## AgCu2PS4 [Pmn21], Mo substituting for P, 1 in 4
MACE-MPA-0 (machine-learned potential) results
substitutional energy: -0.33 eV

## Sc2BiSbTe6 [Cm], ultrathin sheet, thickness 1 layer
HSE06+D3 results
remark: doubtful
IP: 5.52 eV

## Rb2TeBr4I2 [I4/m]
AM05 results
me*: 0.53 m0

## Hf3S3Se2Te [P3m1], neutral point defect S_Te, 36-atom simulation cell, with respect to the elemental phases
HSE06+D3(BJ) results
remark: doubtful: it includes the strain energy of another functional's geometry
formation energy: -1.31 eV